Within r2SCAN, Cd2 Mg1 O4 Sn1 (space group C2/m) (at a pressure of 12 GPa) is found to have a calculated smallest direct gap of 1.340 eV.